rhombohedral Co3Sn2AgIn2 (R3m) by DFT-PBEsol => density of states within about 0.2 eV of the Fermi level 0.532 states/eV per atom, spin polarisation near the Fermi level 15.04 %, largest spin moment on one atom 0.553 μB
hexagonal Mg3PdGa2Al3 (P-62m) by DFT-HSE06 (remark: doubtful) => density of states within about 0.2 eV of the Fermi level 0.298 states/eV per atom
monoclinic TaPtS4 (P2/m), under an applied pressure of 0.5 GPa by DFT-r2SCAN => density of states within about 0.2 eV of the Fermi level 0.530 states/eV per atom
hexagonal Al3Y3AgCuZn (P-6) by WC => density of states within about 0.2 eV of the Fermi level 0.549 states/eV per atom
AlAs (Cmcm) by WC => density of states within about 0.2 eV of the Fermi level 0.416 states/eV per atom
orthorhombic WIr5 (Amm2), (100)-plane biaxial strain: +2.4% by OFR2 => density of states within about 0.2 eV of the Fermi level 0.822 states/eV per atom
orthorhombic SrRu2Ga5 (Immm), using the SrCo2Ga5 cell parameters by HSE12s => density of states within about 0.2 eV of the Fermi level 0.402 states/eV per atom
LaRhSi2 (Cmcm), +2% uniaxial strain along [010], other dimensions held by DFT-r2SCAN => density of states within about 0.2 eV of the Fermi level 0.504 states/eV per atom, energy relative to the unstrained cell 4.611 meV/atom, uniaxial stress, positive in tension 3.987 GPa